Calculated properties

We ran DFT-HSE06 on Al1 Au1 Ni1 Ti1 (space group F-43m) and found that its computed band gap is 0.00 eV.
We ran DFT-r2SCAN on TiNbAl6 (space group P4/mmm) and found that its unscreened intraband plasma energy is 2.78 eV, its minimum unscreened plasma energy over polarizations is 2.48 eV, its position of the lowest plasmon resonance is 17.04 eV, its absorptance averaged over the solar spectrum in the opaque limit is 48 %, its daylight transmission at 10 nm thickness is 17 % and its hyperbolic bandwidth is 0.00 eV.
When Al1 Au6 Si1 Sr2 (space group R-3m) is calculated with DFT-r2SCAN, the mean atomic volume is 22.7 Å3/atom.
We ran DFT-r2SCAN on Al4 Au3 Ca2 Cu1 (space group P-4m2) and found that its hyperbolic bandwidth is 0.00 eV and its absorptive part ε2 of the interband dielectric function averaged from 800 to 2500 nm is 47.
When Ca1 Cl6 Sr1 Tl2 (space group R3) is calculated with DFT-HSE06, the computed minimum direct band gap is 5.48 eV, the computed band gap including spin-orbit coupling is 5.08 eV and the computed minimum direct band gap with spin-orbit coupling is 5.16 eV.
When Cl4 I2 K2 Ti1 (space group I4/mmm) is calculated with r2SCAN+rVV10, the Ti quadrupolar coupling constant CQ (absolute value) is 28.8 MHz, the highest ν_NQR(Ti) is 6.16 MHz, the main component Vzz of the EFG tensor at I is 28.5 ×10²¹ V/m², the EFG asymmetry parameter η at the I site is 0.00, the I quadrupolar coupling constant CQ (absolute value) is 474 MHz and the highest ν_NQR(I) is 142 MHz.
We ran DFT-HSE06 on Cu3 S4 Ti1 (space group I-42m) and found that its computed band gap is 0.00 eV.
When La3 Ni6 Pt1 Rh2 (space group R-3m) is calculated with DFT-r2SCAN, the main component Vzz of the EFG tensor at Ni is 3.11 ×10²¹ V/m², the EFG asymmetry parameter η at the Ni site is 0.61, the Ni quadrupolar coupling constant CQ (absolute value) is 12.2 MHz, the highest ν_NQR(Ni) is 6.46 MHz, the main component Vzz of the EFG tensor at Rh is -5.17 ×10²¹ V/m² and the EFG asymmetry parameter η at the Rh site is 0.00.
When Ga1 Mo4 S4 Te4 (space group F-43m) is calculated with DFT-r2SCAN, the mean Bader atomic volume of gallium is 16.9 Å³, the mean Bader atomic volume of molybdenum is 14.3 Å³, the mean Bader atomic volume of tellurium is 31.6 Å³ and the mean Bader atomic volume of sulfur is 25.6 Å³.
We ran DFT-r2SCAN on Mo3 Nb1 Ta4 (space group Pmmm) and found that its D(EF) is 0.92 per eV per atom.
We ran DFT-r2SCAN on Na4(O2)F5 (space group C2/m) and found that its electron effective mass m* is 7.60 m0.
When B20 RhSi (space group P213) is calculated with DFT-r2SCAN, the average partial charge on rhodium by Bader partitioning is -0.80 e and the average partial charge on silicon by Bader partitioning is 0.80 e.
We ran r2SCAN+rVV10 on As2 Ni1 Rb2 (space group Cmcm) and found that its Ni–As nearest-neighbor distance is 2.34 Å, its Rb–Ni nearest-neighbor distance is 3.28 Å and its Rb–As nearest-neighbor distance is 3.48 Å.
When AgBO2 (space group C2/c) is calculated with r2SCAN+rVV10, the electron effective mass m* is 0.72 m0.
We ran r2SCAN+rVV10 on Hg1 Mg2 Se3 (space group Cc) and found that its average partial charge on magnesium by Bader partitioning is 1.65 e, its average partial charge on mercury by Bader partitioning is 0.44 e and its average partial charge on selenium by Bader partitioning is -1.25 e.
When La3ScS6 (space group R-3) is calculated with r2SCAN+rVV10, the E_f is -2.40 eV per atom.